Computed values

compound & system & method & vacuum-level shift upon adsorption (vs. the adsorbate-free surface) [eV] \\
\hline
α-cristobalite SiO2(101) with 4.9 single silanols per nm² & intact adsorbed hexafluoroacetylacetone (enol), coverage 0.61 per nm² & r2SCAN on r2SCAN+rVV10 geometries & -0.40 \\
clean α-Al$_2$O$_3$(0001) slab & adsorbed atomic O, 0.73 nm⁻² coverage & r2SCAN on r2SCAN+rVV10 geometries & 0.13 \\